DD-PBE0 on HSE06 geometries gives Oᵢ in monoclinic Ga₂O₃ (charge -1, spin 1/2, about Ci symmetry, nucleus: Ga with 6 O at 1.87 to 2.11 Å, 3.43 Å from the atom with the most spin, mean of 2 alike) (remark: this charge is never the stable one) a nuclear quadrupole coupling constant (NQCC) of gallium-69 of -21.1 MHz and a ∫(ρ↑ − ρ↓) dV over the atom's Voronoi cell of -0.001 electrons.

r2SCAN on HSE06 geometries predicts that the v_N–v_Ga complex in Ga1 N1 (charge +1, spin 1/2, about C1 symmetry, nucleus: Ga with 4 N at 1.94 to 1.95 Å, 3.5 Å from the atom with the most spin) has a nuclear quadrupole coupling constant (NQCC) of gallium-69 of -2.29 MHz and a ∫(ρ↑ − ρ↓) dV over the atom's Voronoi cell of -0.002 electrons.

HSE06 predicts that Nᵢ in Ga1 In1 O4 Zn1 (P2/m, no. 10) (Ga and Zn ordered in rows, charge +1, spin 1, about Cs symmetry, nucleus: Ga with 5 O at 1.87 to 2.11 Å, 2.59 Å from the atom with the most spin) (remark: this charge is never the stable one) has a nuclear quadrupole coupling constant (NQCC) of gallium-69 of 13.3 MHz, a quadrupolar asymmetry parameter η_Q of 0.17, a ∫(ρ↑ − ρ↓) dV over the atom's Voronoi cell of 0.007 electrons, a PAW-sphere s spin population of the atom of 0.002 electrons, a site-projected net spin of p character (PAW sphere) of 0.001 electrons and a N_d↑ − N_d↓ in the atom's PAW sphere of 0.004 electrons.